Formula	Symmetry	System	Method	Remark	Result
zinc-blende SiGe	-	H_i–C_Si, ordered alloy, lowest-energy configuration for each charge state	HSE06	not checked against measurements	relaxation volume in charge state 0 -7.7 Å3; dE_f/dε for biaxial strain in the (001) plane, tension positive, q = 0 53 meV/%; dE_f/dε for uniaxial stress ∥ [110] (ε > 0 in tension, q = 0, min. over orientations) -27 meV/%; maximum ∂E_form/∂ε over orientations, uniaxial tension along [110] with lateral relaxation, charge state 0 78 meV/%
aqueous cleavage of the Si-H bond of Si(SiH3)(NH2)(OH)-H (a cluster model of silicon with nitrogen) by F⁻	-	3 additional explicit water molecules, 1 M etchant, associative mechanism	r2SCAN-D4/SMD//B3LYP-D4	this method missed its lab check	effective activation Gibbs energy at 25 °C (maximum rise above the lowest preceding minimum, reactants included) 67.6 kJ/mol; base-10 logarithm of the per-bond Eyring rate in s⁻¹ at 25 °C and an etchant concentration of 1 mol L⁻¹ 0.9
monoclinic ZrO2	P21/c	N on O's site next to interstitial H, charge -1, spin 1/2, on the O site with 3 Zr at a mean 2.09 Å, about C1 symmetry, nucleus: Zr with 7 O at 2.09 to 2.27 Å, 3.3 Å from the atom with the most spin	DD-PBE0 on HSE06 geometries	this charge is never the stable one	integrated spin magnetization in the atom's Voronoi volume 0.168 electrons
(0001) face of beta-Si3N4 carrying 6.0 NH2 sites and 6.0 NH sites per nm²	-	band of the symmetric C-H stretch of CH3 bonded to N (mixed with the C-H stretch of CH3 bonded to N; 2 modes per cell) at the reacting site after the step N-H* + HfCp(NMe2)3 → N-Hf(C5H5)(NMe2)2* + HNMe2, cell area 1.5 nm²	PBEsol	not checked against measurements; the product may have lower forms	infrared intensity I_⊥ (per cell, field perpendicular to the surface plane) 82 km/mol
process MnI(g) + e⁻ → Mn⁺(g) + I(g) + 2e⁻	-	-	PBE0-D3(BJ)//ωB97X-D3(BJ)	not checked against measurements; includes a large, rough spin-orbit shift	thermochemical threshold at 0 K 9.65 eV
InGaZnO4 (indium gallium zinc oxide)	#10	V_O–V_O, cations ordered, energetically most favourable configuration at each charge	HSE06	its two charges lie on unlike sites or axes; not checked against measurements	thermodynamic transition level ε(+2/0) relative to the valence band maximum at a hydrostatic volumetric strain of -1.5% 2.809 eV; CTL (+2/0) referenced to the valence band edge, -2% in-plane biaxial strain on (001) 2.908 eV; (+2/0) charge transition level above the VBM at -1% strain under uniaxial stress along [100] 2.890 eV
β-Ga2O3(010), hydroxylated, terminal OH 5.8 nm⁻², bridging OH 5.8 nm⁻²	-	reaction O-H* + ZnCl2 → O-ZnCl* + HCl (first ligand exchange), 1.37 nm² surface cell	HSE06-D3(BJ)//r2SCAN+rVV10	not checked against measurements	reaction energy after desorption of the gaseous product, relative to the separated reactants -0.84 eV; product-complex energy relative to the separated reactants (products adsorbed, not yet desorbed) -1.28 eV; product desorption energy 0.44 eV
4-formula-unit perovskite SrTiO3 cell containing 1 W in place of Ti and 1 vacant Sr site	-	most favorable arrangement found, cell and ions relaxed, space group P1, pseudo-cubic axes with a ≤ b ≤ c, monodomain fixed-strain response at 0 K	LDA	the same calculation in r2SCAN+rVV10 missed its lab check; the cell is polar, so this may be a frozen ferroelectric's response; omits the quantum motion that keeps real SrTiO3 non-polar	avg. static dielectric constant κ 150; static ε_r (E ∥ a) 184; static dielectric tensor component ε_bb 208; static ε_r along c 58.7